DFT results

According to DFT-r2SCAN, the (01-1) face of Ag3 Cu3 P2 S8 in P1 (top layer Ag, then S, from the bulk band edges) has an electron affinity χ of 3.83 eV. At the PBE0 level, the sodium-hafnium pair (Na<sub>i</sub>–Hf<sub>Si</sub>) in quartz (silica) in P3<sub>2</sub>21 (remark: the host may rearrange around Hf_Si–Na_i(-1)) shows a (+/−) thermodynamic transition level above the valence band edge of 6.71 eV. According to r²SCAN with HSE06 band edges, interstitial oxygen in YB<sub>3</sub>O<sub>6</sub> (yttrium metaborate) in Ibam (in the growth regime where the defect forms most readily) (remark: further charges may be stable) has a defect formation energy with E<sub>F</sub> halfway between the VBM and CBM of -0.15 eV. At the DFT-HSE06 level, F on O's site next to interstitial F in monoclinic ZrO2 in P21/c (remark: F_O–F_i can rearrange into a lower defect) shows a defect magnetic moment μ in the q = +1 state of 1 Bohr magnetons, a defect magnetic moment μ in the q = 0 state of 0 Bohr magnetons and a defect magnetic moment μ in the q = -1 state of 1 Bohr magnetons. According to DFT-r2SCAN, the (10-11) face of F1 K1 O6 Te3 in R-3 (top layer O, then Te<sub>2</sub>O<sub>2</sub>F, from the bulk band edges) has an electron affinity χ of 3.41 eV. At the r²SCAN with HSE06 band edges level, germanium-site aluminum in Ba1 Ge1 O6 Te1 in P312 (remark: further charges may be stable) shows a zero-phonon line for electron capture in charge state 0 of 3.10 eV, a structural relaxation energy after a defect of charge 0 captures an electron of 1.65 eV, a mean energy of the phonons coupled to electron capture by a center of charge 0 of 67 meV, a HR factor S, lower limit (e⁻ capture, charge state 0) of 24.6, a classical electron capture barrier ΔE<sub>b</sub> (initial charge 0) of 0.32 eV and a PL band maximum ħω_max for radiative capture of a CBM electron in charge state 0 of 1.46 eV. According to PBE0, Al on Hf's site next to Ta on Hf's site in HfO2 in Pca21 has a (2+/+) thermodynamic transition level above the valence band edge of 0.76 eV, a (+/0) thermodynamic transition level above the valence band edge of 1.26 eV, a (0/−) thermodynamic transition level above the valence band edge of 5.38 eV and a (−/2−) thermodynamic transition level above the valence band edge of 5.74 eV. At the r²SCAN with HSE06 band edges level, the oxygen vacancy in Bi3 O7 Ta1 in P-1 (on the 2i (0.47, 0.38, 0.69) site) shows a (2+/0) thermodynamic transition level above the valence band edge of 2.27 eV, a (2+/0) thermodynamic transition level below the conduction band edge of 1.46 eV, a (0/−) thermodynamic transition level above the valence band edge of 2.80 eV, a (0/−) thermodynamic transition level below the conduction band edge of 0.92 eV, a (−/2−) thermodynamic transition level above the valence band edge of 2.80 eV and a (−/2−) thermodynamic transition level below the conduction band edge of 0.92 eV.